DFT results

DFT-HSE06 gives monoclinic AlBiS2 [C2/c] a density of states within about 0.4 eV of the Fermi level of 0.100 states/eV per atom. rev-vdW-DF2 predicts that orthorhombic Ca2RuIrGaSi [Pmm2] (remark: doubtful: it includes the strain energy of another functional's geometry) has an energy of mixing from Ca2Ir2GaSi and Ca2Ru2GaSi in the P4mm structure of -24.30 meV/atom.